DFT results

1. reaction OH* → H* + O* on Si-terminated tetragonal WSi₂(112) precovered with 14.5 O per nm², supercell area of 1.24 nm²: r2SCAN+rVV10//rev-vdW-DF2 (remark: not checked against measurements; the surface itself rearranges; the layer rearranges into a higher form than its reference, and a lower one may exist; the layer rearranges into a lower form than its reference; the layer has a lower arrangement that the search missed; may include a further rebuilding of the surface) reaction energy relative to isolated adsorbed species, without coadsorbate interactions -0.23 eV
2. the reaction SiF3CH3* → CH3* + SiF3* on Ni/Si-terminated NiSi(010) (axes b < a < c): r2SCAN+rVV10//rev-vdW-DF2 (remark: not checked against measurements) reaction energy relative to isolated adsorbed species, without coadsorbate interactions -0.86 eV
3. reaction HfCp(NH)Cl3* → Hf(HCl)CpNCl2* on Hf/N-terminated HfN(100): r2SCAN+rVV10//rev-vdW-DF2 (remark: this method puts whole depositions too far uphill; an adsorbate's ring lies on the surface, and has nearly left its metal) reaction energy relative to isolated adsorbed species, without coadsorbate interactions 2.71 eV
4. bond scission of adsorbed Al(CH₃)₂Cl that gives Al(CH₃)₂* and Cl* on rhodium (100): optB88-vdW//rev-vdW-DF2 (remark: this method puts whole depositions too far uphill) reaction energy relative to isolated adsorbed species, without coadsorbate interactions -0.18 eV